At the r²SCAN level, In2(HPO3)3 (indium(III) phosphite) (P6_3/m, hexagonal) shows an absolute value of eQV_zz/h at the hydrogen nucleus of 0.122 MHz, a highest ν_NQR(H) of 0.092 MHz, a V_zz at the P nucleus of -2.64 ×10²¹ V/m² and a η of the EFG at P of 0.69. At the r²SCAN shifted to the HSE06 gap level, CaMgO2 (calcium magnesium dioxide) (Pmmn, orthorhombic) shows a long-wavelength refractive index of 1.79, an optical dielectric constant of 3.21, a RI at 589 nm of 1.81, a long-wavelength refractive-index anisotropy of 0.016, a refractive-index anisotropy at 589 nm of 0.017 and an Abbe number (ν_d) of 48. At the r²SCAN level, Ti4IrPd3 (P4/mmm) shows a ΔH_f of -0.65 eV per atom. According to r²SCAN, Ba4Bi2O9 (P-1, triclinic) has a bulk modulus K of 72 GPa. According to r²SCAN, Mg2ZrRh (I4/mmm, tetragonal) has a mean imaginary part of the interband dielectric function from 800 to 2500 nm of 44. According to r²SCAN, La2MgZn4Ge3 (P-4m2) has a 5d orbital population per La atom (occupied states) of 2.5, a DOS-weighted average of E − E_F over occupied La 5d states of -2.69 eV, a 4f orbital population per La atom (occupied states) of 0.2, a DOS-weighted average of E − E_F over occupied La 4f states of -1.88 eV, a 3d orbital population per Zn atom (occupied states) of 9.9 and a DOS-weighted average of E − E_F over occupied Zn 3d states of -8.11 eV. At the r²SCAN+rVV10 level, Ba2Ca2BiSbO (I4mm) shows a m_e* (DOS) of 0.26 m_0, a conduction band effective density of states N_c at room temperature of 3.4e+18 per cm³, an E_CB2 − E_CB1 of 0.89 eV, a hole effective mass of 0.26 m_0, a hole DOS mass m_dh of 0.78 m_0 and a valence band effective density of states N_v at room temperature of 1.7e+19 per cm³. At the r²SCAN+rVV10 level, Cs2BaCu2Cl6 (C2/m, monoclinic) shows an absolute value of eQV_zz/h at the barium nucleus of 40.2 MHz, a highest ν_NQR(Ba) of 20.1 MHz, a V_zz at the Cu nucleus of 11.8 ×10²¹ V/m², a η of the EFG at Cu of 0.04, an absolute value of eQV_zz/h at the copper nucleus of 62.6 MHz and a highest ν_NQR(Cu) of 31.3 MHz. According to r²SCAN+U shifted to the HSE06 gap, CaNi2O3(O2) (Pmmn, orthorhombic) has a refractive index n along [100] at λ = 589 nm of 3.22, a n (E ∥ b, λ = 589 nm) of 2.70 and a c-axis refractive index at 589 nm of 2.11. At the r²SCAN level, YTi4Co5 (P4/mmm) shows a plasma frequency of 3.45 eV, a v_F,rms of 3.59 ×10⁵ m/s, a product of resistivity and mean free path of 16.0 ×10⁻¹⁶ Ω m², a smallest principal plasma frequency of 2.78 eV, a Drude plasma energy (maximum over directions) of 3.73 eV and a product of resistivity and electron mean free path along the most favourable axis of 14.1 ×10⁻¹⁶ Ω m². At the r²SCAN level, Li4CaIn8 (I4/mmm) shows a ρλ product along the least favorable axis of 19.8 ×10⁻¹⁶ Ω m². According to r²SCAN+rVV10, TlSnCl3 (thallium trichlorostannate) (Cmcm, orthorhombic) has an effective electron mass in the a direction of 0.29 m_0, an electron effective mass along the b axis of 0.55 m_0 and an electron effective mass along c of 1.4 m_0. At the r²SCAN level, Cs4OsO4 (I4/m) shows a m_e* in the ab plane of 13 m_0. According to r²SCAN, LuAg2ScO4 (P-3m1, trigonal) has a V_zz at the Sc nucleus of 4.73 ×10²¹ V/m², a η of the EFG at Sc of 0.00, an absolute value of eQV_zz/h at the scandium nucleus of 25.2 MHz and a highest ν_NQR(Sc) of 5.39 MHz. According to r²SCAN, SrAg2Al2 (P4/nmm, tetragonal) has a C11 of 102 GPa, a C12 of 27.5 GPa, a C13 of 57.9 GPa, a C33 of 81.4 GPa, a C44 of 30.2 GPa and a C66 of 22.4 GPa. At the r²SCAN level, Ba4InO (I4_1/a, tetragonal) shows a V_zz at the Ba nucleus of -17.8 ×10²¹ V/m², a η of the EFG at Ba of 0.93, an absolute value of eQV_zz/h at the barium nucleus of 101 MHz, a highest ν_NQR(Ba) of 57.5 MHz, a V_zz at the In nucleus of -11.8 ×10²¹ V/m² and a η of the EFG at In of 0.00.